DFT results

a free-standing (101) film of 6 cation layers cut from tetragonal (P42/nmc) HfO2 (indexed on a 3.6 × 3.6 × 5.2 Å cell, 1×2 cell, bare, doped with 1 Si for Hf per 89 Å² cell, dopants in the outermost cation layer) was studied in r2SCAN on r2SCAN+rVV10 geometries (remark: not checked against measurements; the doped film is only metastable), where its solution energy (taking up α-cristobalite and giving off monoclinic HfO2) equals 0.387 eV per Si and its change on doping in the vacuum-level step (face near the dopants minus far face) equals 0.62 eV.